First-principles data

| Compound | Case | Theory | Remark | Arrhenius activation energy of the reaction from the adsorbed state at 250 °C [eV] | log10 of the forward rate constant from the adsorbed state (s⁻¹) at 250 °C | log10 kr (reverse reaction, kr in s⁻¹) at 250 °C | log10 of the reaction probability at 250 °C |
|---|---|---|---|---|---|---|---|
| amorphous SiO2 with 4.1 Si-CH3 per nm² | reaction HfCl4 → HfCl3* + Cl* (opening one of the surface's Si-O bonds), 1.45 nm² cell, gas at 10 Pa | transition-state theory on ωB97M-V//r2SCAN+rVV10 | r2SCAN+rVV10 missed its lab check on sticking probabilities; an unconfirmed saddle; may include the release of crowding strain; one patch of a glass that a learned potential made; the slab may have a lower form; with estimated vibrations | 2.01 | -6.2 | -9.5 | -13.6 |